transition-state theory on r2SCAN+rVV10 gives an In monomer on Cu(110) (remark: this method missed its lab check on barriers) a site-to-site jump frequency per path along the second-easiest direction at 25 °C of 2.0 s⁻¹, a site-to-site jump frequency per path along the second-easiest direction at 100 °C of 550 s⁻¹, a site-to-site jump frequency per path along the second-easiest direction at 250 °C of 330000 s⁻¹ and a site-to-site jump frequency per path along the second-easiest direction at 400 °C of 1.1e+07 s⁻¹.